(001) monoclinic AuCuSeS3 surface in P2_1/m, no. 11, 15.3 Å film by HSE03+SOC → E_vac − E_VBM 5.52 eV
trigonal Ti3Ta3C4Si2 in P-3m1, no. 164, neutral Ta vacancy defect (6-fold site), 48-atom cell by DFT (r2SCAN) → density of states within about 0.4 eV of the Fermi energy 0.295 states/eV per atom
LaPtRhGe2 in P4/nmm, (100) surface, 6.4 Å film by DFT (PBEsol) → theoretical band-gap energy 0.00 eV
orthorhombic Al3BP3As in Pmm2, no. 25, Sn at the P position (next to 2 Al and 2 B), 1 in 12 by DFT (r2SCAN) → net spin magnetic moment per cell 1 μ_B, maximum local spin moment 0.135 μ_B
rhombohedral Ti2WTa2C5 (titanium tungsten tantalum carbide) in R3m, no. 160, neutral C vacancy defect (next to 3 Ti and 3 W), 40-atom cell, from the pure elements by DFT (r2SCAN) → defect formation enthalpy ΔHf 0.32 eV
Mg3IrCu in Cmcm by DFT (r2SCAN) → mean atomic volume 16.2 Å^3/atom
tetragonal In2SnS (indium tin sulfide) in I-42d, no. 122, (110)-oriented surface, 8.8 Å film by r²SCAN+D3(BJ)-ATM → CBM depth below vacuum 3.80 eV
tetragonal Ba2CuN2 (barium copper nitride) in I4/mmm, no. 139, neutral Cu vacancy defect, 25-atom cell, from the pure elements by hybrid DFT (HSE06) (remark: doubtful: it includes the strain energy of another functional's geometry) → defect formation enthalpy ΔHf 3.15 eV